Simulation summary

Q: What does r2SCAN+rVV10 with independent particles and G0W0's gap, at 1064 nm give for LiBaSb (space group P6₃/mmc)?
A: The birefringence at 1064 nm (if below the direct band gap) is 0.175 and the refractive index at 1064 nm (for photon energies below the direct gap) is 2.92.

Task: estimate the r2SCAN+rVV10 with independent particles and G0W0's gap, at 1064 nm result for Rb2NaGaSb2 (space group Ibam).
Answer: birefringence at 1064 nm (if below the direct band gap) 0.252 and refractive index at 1064 nm (for photon energies below the direct gap) 2.83

Task: estimate the r2SCAN+rVV10 with independent particles and G0W0's gap, at 1064 nm result for NaNbTe2 (space group P63/mmc).
Answer: birefringence at 1064 nm (if below the direct band gap) 1.433 and refractive index at 1064 nm (for photon energies below the direct gap) 4.17